{"formula": "AlTi2C MAX phase", "sg": "P63/mmc", "case": "Si substitutional on C, sublattice concentration 1/8", "xc": "HSE03", "N(E) within ~0.4 eV of EF [states/eV per atom]": 0.332}
{"formula": "orthorhombic Ca5Ge3H", "sg": "Fmmm", "case": "Bi substitutional on Ge (9-fold site), sublattice concentration 1/12", "xc": "PBEsol", "N(E) within ~0.4 eV of EF [states/eV per atom]": 0.448}
{"formula": "orthorhombic Ti2Hf2N", "sg": "Cmmm", "xc": "PET-OMAD-S (machine-learned potential)", "remark": "doubtful: the cell and its end members may not have kept one structure", "ΔH_mix relative to Ti4N (Cmmm) and Hf4N (Cmmm) [meV atom⁻¹]": 7.871}
{"formula": "tetragonal Au2Mg2Ba", "sg": "I4/mmm", "case": "Ni substitutional on Au, sublattice concentration 1/10", "xc": "r2SCAN", "N(E) within ~0.4 eV of EF [states/eV per atom]": 0.495}
{"formula": "(100)-oriented tetragonal SnPt2Y2 surface", "sg": "P4/mbm", "case": "film thickness 3.8 Å", "xc": "N12", "calculated energy gap [eV]": 0.00}
{"formula": "tetragonal GaNi4Sc2Ge3", "sg": "P-4m2", "case": "In substitutional on Ge (4-fold site), sublattice concentration 1/12", "xc": "PET-OMat-S (machine-learned potential)", "substitutional energy [eV]": 0.93}
{"formula": "FeCoNi3", "sg": "Cmcm", "case": "(010) surface, 17.3 Å film", "xc": "r2SCAN", "N(E) within ~0.2 eV of EF [states/eV per atom]": 0.645, "spin polarization around the Fermi energy [%]": -60.04, "largest single-site spin moment (m_max) [μB]": 3.081}
{"formula": "rhombohedral In2Cu9Zr", "sg": "R-3m", "case": "neutral antisite In on the Cu sublattice (site 3 of 3), 36-atom supercell", "xc": "PBEsol", "N(E) within ~0.4 eV of EF [states/eV per atom]": 0.409}
{"formula": "hexagonal Cr3Ta4", "sg": "P6/mmm", "xc": "PET-OMat-S (machine-learned potential)", "single-crystal elastic constant C44 [GPa]": 86.16, "VRH Poisson's ratio": 0.316, "longitudinal wave velocity of the polycrystalline aggregate [km s⁻¹]": 5.085, "vt (polycrystal) [km s⁻¹]": 2.640, "Debye characteristic temperature from elastic data [K]": 352.6}
{"formula": "(001)-oriented orthorhombic In6Ti5 surface", "sg": "Immm", "case": "film thickness 6.6 Å", "xc": "r2SCAN+D3(BJ)", "calculated energy gap [eV]": 0.00}
{"formula": "monoclinic VNbO5", "sg": "C2/m", "case": "Mo substitutional on Nb, sublattice concentration 1/6", "xc": "r2SCAN", "total magnetization of the cell [μB]": 1, "largest single-site spin moment (m_max) [μB]": 0.432}
{"formula": "orthorhombic InS (indium monosulfide)", "sg": "Pnnm", "case": "Ca substitutional on In, sublattice concentration 1/16", "xc": "r2SCAN+D3(BJ)-ATM", "remark": "doubtful: it relaxed to a cell whose proportions differ from the given one's by over 8%", "substitutional energy [eV]": -1.45}
{"formula": "(10-10)-oriented trigonal Sn2AuCo3 surface", "sg": "P-3m1", "case": "film thickness 11.2 Å", "xc": "PBEsol", "magnetization M [μB per atom]": 0.42}
{"formula": "Cu6V2S4Te3Se", "sg": "Cm", "xc": "HSE06", "calculated energy gap [eV]": 1.39}
{"formula": "hexagonal WNb2CN2", "sg": "P-6m2", "case": "S substitutional on N, sublattice concentration 1/8", "xc": "r2SCAN", "substitutional energy [eV]": 2.12}
{"formula": "Sc5SiTe4", "sg": "I4/m", "xc": "PET-OMat-S (machine-learned potential)", "lowest q = 0 optical phonon frequency ν_opt (minus sign if imaginary) [cm-1]": 56.58}
{"formula": "(010)-oriented monoclinic AlMnB surface", "sg": "C2/m", "case": "film thickness 8.7 Å", "xc": "r2SCAN", "⟨dNN⟩ [angstrom]": 1.978, "slab thickness between the outermost nuclei [angstrom]": 7.710, "minimum distance between any two atoms [angstrom]": 1.594}
{"formula": "MgSn5Te6", "sg": "C2/m", "xc": "PET-OMAD-S (machine-learned potential)", "average volume per atom [Å^3/atom]": 30.2}
{"formula": "(100)-oriented tetragonal Ga2In2BAs5 surface", "sg": "I-4m2", "case": "film thickness 5.9 Å", "xc": "r2SCAN", "surface energy γ [J/m²]": 0.65}
{"formula": "orthorhombic perovskite lanthanum manganite", "case": "Ni substitutional on Mn, sublattice concentration 1/8", "xc": "BEEF-vdW", "remark": "doubtful: it includes the strain energy of another functional's geometry", "substitutional energy [eV]": 1.91}
{"formula": "rhombohedral ScYSe2", "sg": "R3m", "case": "neutral H in an interstitial position, 28-atom supercell", "xc": "r2SCAN+SOC", "N(E) within ~0.4 eV of EF [states/eV per atom]": 0.454}
{"formula": "(100)-oriented tetragonal Co2RhIr surface", "sg": "I-4m2", "case": "film thickness 7.2 Å", "xc": "MGGAC", "magnetization M [μB per atom]": 1.45}
{"formula": "tetragonal NbTi2C2N", "sg": "I4mm", "case": "neutral C self-interstitial, 30-atom supercell", "xc": "HSE06", "N(E) within ~0.4 eV of EF [states/eV per atom]": 0.268}
{"formula": "Ga2AlNAs2", "sg": "Cm", "case": "(010) surface, 7.5 Å film", "xc": "vdW-DF", "E_vac − E_CBM [eV]": 3.80}